{"compound": "CaAl2Si2-type BaCd2As2", "system": "at 2 GPa", "method": "mBEEF", "mean atomic volume [Å³/atom]": 27}
{"compound": "LaPtAl4Ge2", "space_group": "R-3m", "method": "DFT (PBEsol)", "bulk modulus B [GPa]": 92}
{"compound": "ZrMoZn4", "space_group": "F-43m", "system": "+1% biaxial strain in the (111) plane, other dimensions held", "method": "DFT (PBEsol)", "average DOS within approximately ±0.2 eV of the Fermi level [states/eV per atom]": 0.460, "elastic strain energy [meV per atom]": 3.231, "mean in-plane stress σ_∥ (positive = tensile) [GPa]": 3.398}
{"compound": "Y2Ga2AlN5", "space_group": "R3m", "method": "HSE06 hybrid DFT", "calculated min. direct gap [eV]": 2.686}
{"compound": "HfTi3P2", "space_group": "I4mm", "method": "DFT (PBEsol)", "average DOS within approximately ±0.2 eV of the Fermi level [states/eV per atom]": 0.544, "modulus of rigidity (Hill average) [GPa]": 90.43, "E_Hill [GPa]": 229.7, "elastic constant C11 [GPa]": 242.3, "elastic constant C12 [GPa]": 143.2, "elastic constant C13 [GPa]": 98.59}
{"compound": "Ba2ZnO3", "space_group": "Immm", "method": "r2SCAN meta-GGA", "remark": "without LO-TO splitting", "highest phonon wavenumber at q = 0 (without LO–TO splitting) [1/cm]": 458}
{"compound": "Zn2Sn2GeO8", "space_group": "C2", "method": "DFT (PBEsol)", "remark": "doubtful", "hole effective mass m_h* harmonically averaged over directions [m0]": 3.198}
{"compound": "YPt5As", "space_group": "P4/mmm", "method": "DFT (PBEsol)", "elastic constant C33 [GPa]": 296.6, "elastic constant C44 [GPa]": 62.47, "Poisson's ratio (Voigt–Reuss–Hill average)": 0.349, "longitudinal acoustic velocity (polycrystalline average) [km/s]": 4.224, "transverse elastic wave velocity in the polycrystal [km/s]": 2.033, "Debye temperature from elastic constants [K]": 266.3}
{"compound": "NiAu2Zn", "space_group": "I-4m2", "method": "HSE06 hybrid DFT", "average DOS within approximately ±0.2 eV of the Fermi level [states/eV per atom]": 0.245, "⟨v_F⟩ [10⁵ m/s]": 10.70}
{"compound": "CsKRb2Mg4Bi4", "space_group": "I4mm", "method": "HSE06 hybrid DFT", "remark": "without LO-TO splitting", "highest phonon wavenumber at q = 0 (without LO–TO splitting) [1/cm]": 245}
{"compound": "Hf3TaRh4", "space_group": "Cm", "method": "optB88-vdW", "remark": "doubtful: it includes the strain energy of another functional's geometry", "excess enthalpy over a mechanical mixture of P21/m TaRh and P21/m HfRh [meV per atom]": 15.01}
{"compound": "Ag2BrICl2", "space_group": "P1", "method": "HISS", "calculated bandgap energy [eV]": 0.0}